[PBEsol] ZrAl₂BaO₆ (P4/mmm): mass per unit volume = 6.057 g/cc, avg. NN distance r_NN = 1.994 angstrom, unit-cell parameter a = 3.734 angstrom, lattice parameter c = 7.442 angstrom, mean distance between the barium site and the 12 closest atoms = 2.773 angstrom
[PBE] CdZnSe2 (P-4m2): mass per unit volume = 5.247 g/cc, avg. NN distance r_NN = 2.546 angstrom, unit-cell parameter a = 4.200 angstrom, lattice parameter c = 6.022 angstrom, shortest Cd nearest-neighbor distance = 2.668 angstrom